Calculated properties

Q: What does DFT-LDA give for H6 Na1 Os1 Y1 (F-43m) (remark: doubtful)?
A: The harmonic mean of the directional hole effective masses is 6.822 m_0.

Task: estimate the DFT (PBEsol) result for Mg2 S2 Se3 Te1 Zn4 (P1).
Answer: harmonic mean of the directional hole effective masses 0.350 m_0, Voigt–Reuss–Hill shear modulus 22.29 GPa, VRH-averaged elastic modulus E 59.40 GPa, maximum zone-centre vibrational frequency of the computational cell 345.1 cm⁻¹, mixing enthalpy with respect to P3 Mg2Zn4S5Te and P3 Mg2Zn4Se5Te 5.985 meV per atom and ν_VRH 0.332

Task: estimate the DFT-LDA result for LiZrIrSn (F-43m).
Answer: harmonic mean of the directional hole effective masses 0.650 m_0

Task: estimate the r2SCAN+D3(BJ) result for Al3 Cl4 O4 V1 (Fmm2) (remark: doubtful).
Answer: harmonic mean of the directional hole effective masses 4.288 m_0

Q: What does DFT-LDA give for Al5P3As2 (I-4m2)?
A: The harmonic mean of the directional hole effective masses is 0.314 m_0.

Q: What does DFT (PBEsol) give for Al2 C1 S1 (P-4m2)?
A: The harmonic mean of the directional hole effective masses is 0.453 m_0, the Voigt–Reuss–Hill shear modulus is 66.44 GPa, the VRH-averaged elastic modulus E is 167.8 GPa, the elastic stiffness coefficient c11 is 245.6 GPa and the elastic stiffness coefficient c12 is 26.12 GPa.

Task: estimate the r2SCAN+D3(BJ)-ATM result for Fr2LuAgBr6 (Fm-3m).
Answer: harmonic mean of the directional hole effective masses 0.690 m_0

Q: What does LMBJ give for Ag1 Cl4 Li3 (I-42m) (remark: doubtful)?
A: The harmonic mean of the directional hole effective masses is 5.186 m_0.

Q: What does HLE17 give for Cd2 Ge1 Te4 (I-4)?
A: The harmonic mean of the directional hole effective masses is 0.301 m_0.

Q: What does r2SCAN+D3(BJ) give for Ba3Ca2Bi2O2 (P-4m2)?
A: The harmonic mean of the directional hole effective masses is 0.215 m_0.

Task: estimate the vdW-DF2 result for Li1 O4 Rb1 S1 (F-43m) (remark: doubtful).
Answer: harmonic mean of the directional hole effective masses 2.732 m_0

Task: estimate the r2SCAN meta-GGA result for As4 In7 P3 (R3m).
Answer: harmonic mean of the directional hole effective masses 0.085 m_0

Q: What does HLE16 give for Br5 Fr1 K4 (Immm) (remark: doubtful)?
A: The harmonic mean of the directional hole effective masses is 2.983 m_0.

Q: What does DFT (PBEsol) give for In1 Lu1 N2 (I41/amd) (remark: doubtful)?
A: The harmonic mean of the directional hole effective masses is 0.400 m_0.

Q: What does r2SCAN meta-GGA give for Cd1 Mg1 O5 Zn3 (Imm2)?
A: The harmonic mean of the directional hole effective masses is 0.712 m_0.

Task: estimate the GFN1-xTB (tight binding) result for Ag1 Cu1 Hg1 I4 (I-4).
Answer: harmonic mean of the directional hole effective masses 1.413 m_0, Voigt–Reuss–Hill shear modulus 8.50 GPa, VRH-averaged elastic modulus E 21.16 GPa, maximum zone-centre vibrational frequency of the computational cell 180.2 cm⁻¹, mixing enthalpy with respect to I-42m Ag2HgI4 and I-42m Cu2HgI4 -4.167 meV per atom and ν_VRH 0.244

Q: What does r2SCAN+D3(BJ) give for Ca3 Nb1 O9 Sr1 Ta1 (P3m1) (remark: doubtful)?
A: The harmonic mean of the directional hole effective masses is 1.877 m_0.

Task: estimate the r2SCAN meta-GGA result for Au1 C2 Cs1 (P42/mmc).
Answer: harmonic mean of the directional hole effective masses 0.777 m_0

Q: What does r2SCAN meta-GGA give for InSeO3F (P21/m)?
A: The harmonic mean of the directional hole effective masses is 1.525 m_0.

Q: What does DFT (PBEsol) give for Zr2PtNiGe2 (P-4m2)?
A: The harmonic mean of the directional hole effective masses is 0.484 m_0, the Voigt–Reuss–Hill shear modulus is 73.87 GPa, the VRH-averaged elastic modulus E is 191.1 GPa, the elastic stiffness coefficient c11 is 253.1 GPa and the elastic stiffness coefficient c12 is 89.69 GPa.

Task: estimate the DFT-LDA result for Ag1 Cd2 Ga1 Se4 (I-42m).
Answer: harmonic mean of the directional hole effective masses 0.127 m_0

Task: estimate the DFT (PBEsol) result for BaGa2O4 (C2).
Answer: harmonic mean of the directional hole effective masses 1.406 m_0, Voigt–Reuss–Hill shear modulus 32.58 GPa, VRH-averaged elastic modulus E 84.89 GPa, maximum zone-centre vibrational frequency of the computational cell 760.8 cm⁻¹, ν_VRH 0.303 and polycrystalline longitudinal sound velocity 4.713 km s⁻¹

Q: What does r2SCAN+rVV10 give for Ge2Sn2S3Te (Amm2)?
A: The harmonic mean of the directional hole effective masses is 0.312 m_0.

Q: What does DFT (PBEsol) give for Cs1 O6 Sb1 Te1 (P312)?
A: The harmonic mean of the directional hole effective masses is 2.638 m_0, the Voigt–Reuss–Hill shear modulus is 23.83 GPa, the VRH-averaged elastic modulus E is 62.06 GPa, the elastic stiffness coefficient c11 is 150.2 GPa and the elastic stiffness coefficient c12 is 73.22 GPa.

Q: What does WC give for Li3 Nb1 O4 (Imm2) (remark: doubtful)?
A: The harmonic mean of the directional hole effective masses is 3.402 m_0.

Task: estimate the GLLB-SC result for Ca2 Mg1 S3 (P-3m1).
Answer: harmonic mean of the directional hole effective masses 0.644 m_0

Task: estimate the DFT (PBEsol) result for pyrochlore Lu2Hf2O7 (remark: doubtful).
Answer: harmonic mean of the directional hole effective masses 0.748 m_0

Task: estimate the r2SCAN meta-GGA result for As1 Au2 S4 Sb1 (P1).
Answer: harmonic mean of the directional hole effective masses 0.522 m_0, Voigt–Reuss–Hill shear modulus 10.00 GPa, VRH-averaged elastic modulus E 25.99 GPa, maximum zone-centre vibrational frequency of the computational cell 412.5 cm⁻¹, ν_VRH 0.300 and polycrystalline longitudinal sound velocity 2.487 km s⁻¹

Q: What does LDA (VWN) give for ZrGeO4 (Cmmm)?
A: The harmonic mean of the directional hole effective masses is 1.672 m_0.

Task: estimate the WC result for Hg1 O1 Sc1 Se1 (C2/m).
Answer: harmonic mean of the directional hole effective masses 0.520 m_0

Task: estimate the r2SCAN+rVV10 result for Al8 As1 N7 (F-43m).
Answer: harmonic mean of the directional hole effective masses 0.476 m_0

Task: estimate the LAK result for As1 K1 Te2 (R3m).
Answer: harmonic mean of the directional hole effective masses 0.797 m_0